Calculated properties

Calculations on the O-Ti pair (O_i–Ti_Hf) in o-HfO2 (Pca21) (charge state 0, 3-fold coordinated O site, C1 symmetry) with r2SCAN (remark: the structure may be metastable in r2SCAN) yield an O-O bond distance at the defect site of 1.439 angstrom and a total magnetic moment (spin contribution) of 0 μB.